| crystal | symmetry | case | method | surface formation energy [J/m²] |
|---|---|---|---|---|
| cadmium carbodiimide (CdCN2) | No. 166 | (01-12) surface plane | r²SCAN | 0.41 |